{"formula": "CoNbGe2(100) slab", "sg": "No. 129", "case": "5.5 Å thick layer", "xc": "PET-OMat-S (machine-learned potential)", "surface energy [J/m2]": 1.81}
{"formula": "CdInSbSe(11-20) slab", "sg": "No. 160", "case": "6.7 Å thick layer", "xc": "TASK", "ionization potential [eV]": 5.23}
{"formula": "HfTa2NbN4", "sg": "No. 156", "case": "neutral Hf-on-Nb antisite (Hf_Nb), 32-atom supercell, referenced to the pure elements", "xc": "MS-PBEl", "remark": "doubtful: it includes the strain energy of another functional's geometry", "formation energy [eV]": -1.26}
{"formula": "CoNi", "sg": "No. 187", "xc": "TPSS", "volume [Å³/atom]": 10.5}
{"formula": "Ga3BN2As2", "sg": "No. 8", "case": "neutral Ga-site vacancy (V_Ga) (site 3 of 3), 32-atom supercell, referenced to the pure elements", "xc": "PET-OMat-S (machine-learned potential)", "formation energy [eV]": 0.74}
{"formula": "Hf2TaMoSi2(100) slab", "sg": "No. 31", "case": "7.0 Å thick layer", "xc": "DFT (PBEsol)", "work function [eV]": 4.05}
{"formula": "NaAgCl6", "sg": "No. 2", "case": "neutral Na self-interstitial (Na_i), 32-atom simulation cell", "xc": "rVV10", "largest shift of a host atom [Å]": 0.142}
{"formula": "SrHgSn", "sg": "No. 36", "case": "neutral Sr-site vacancy (V_Sr), 24-atom simulation cell", "xc": "DFT (PBEsol)", "mean outward shift of the defect site's first shell of neighbours [Å]": -0.074, "largest shift of a host atom [Å]": 0.183}
{"formula": "CaTcF6", "sg": "No. 225", "case": "neutral Tc-site vacancy (V_Tc), 32-atom simulation cell", "xc": "DFT-LDA", "remark": "doubtful: the average over energy may be far from the value at the Fermi level itself, and can even change the other way", "density of states within about 0.4 eV of the Fermi level [states/eV per atom]": 1.282}
{"formula": "LaPdAuGe2(100) slab", "sg": "No. 129", "case": "6.6 Å thick layer", "xc": "hybrid DFT (HSE06)", "work function [eV]": 4.10}
{"formula": "Ba2InO4(001) slab", "sg": "No. 139", "case": "13.2 Å thick layer", "xc": "SG4", "density of states within about 0.2 eV of the Fermi level [states/eV per atom]": 1.344}
{"formula": "PdCd", "sg": "No. 123", "xc": "r2SCAN-L", "remark": "doubtful: it includes the strain energy of another functional's geometry", "formation energy [eV/atom]": -0.42}
{"formula": "Li2CaAg2As2(11-20) slab", "sg": "No. 166", "case": "11.0 Å thick layer", "xc": "PET-OMAD-S (machine-learned potential)", "surface energy [J/m2]": 0.84}
{"formula": "Sn2HgS3", "sg": "No. 139", "case": "neutral Sn-on-S antisite (Sn_S) (next to 4 Hg and 2 Sn), 30-atom supercell, referenced to the pure elements", "xc": "r2SCAN+SOC", "remark": "doubtful: it includes the strain energy of another functional's geometry", "formation energy [eV]": -0.23}
{"formula": "YCrO3 (yttrium chromite)", "sg": "No. 62", "case": "(001) slab, 7.8 Å thick layer", "xc": "DFT (r2SCAN)", "remark": "not the ground state", "surface energy [J/m2]": 1.80}
{"formula": "Sr9In3O2", "sg": "No. 164", "case": "Ba replacing Sr (Ba_Sr) (12-fold site), 1 in every 18 substituted", "xc": "DFT (r2SCAN)", "lattice constant a [Å]": 7.501, "lattice constant c [Å]": 9.194, "mean distance from the doped site to its 2 nearest neighbours [Å]": 2.809, "change in volume per atom [%]": 1.229}